DFT results

GaAlSb2 (space group P-4m2), Al migration by the vacancy mechanism, charge: 3, path: the easiest that leads in all three directions
functional: r2SCAN+rVV10 on a learned potential's paths
migration barrier in all three directions by its own sites alone: 2.83 eV

MgZnO2 (space group Pmc21), Mg migration by the vacancy mechanism, charge: 2, path: the easiest that leads in all three directions
functional: r2SCAN on a learned potential's paths
migration barrier in all three directions by its own sites alone: 2.57 eV

ordered Hg0.5Cd0.5Te (space group P-4m2), migration of the cadmium vacancy, ion charge: 2, path: the easiest that leads in all three directions
functional: r2SCAN+rVV10 on a learned potential's paths
migration barrier in all three directions by its own sites alone: 1.08 eV

ordered In0.5Al0.5P (space group P-4m2), migration of the aluminum vacancy, ion charge: 3, path: the easiest that leads in all three directions
functional: r2SCAN on a learned potential's paths
migration barrier in all three directions by its own sites alone: 3.35 eV

ordered In0.5Ga0.5N (space group Pmc21), migration of the indium vacancy, ion charge: 3, path: the easiest that leads in all three directions
functional: r2SCAN on a learned potential's paths
migration barrier in all three directions by its own sites alone: 4.18 eV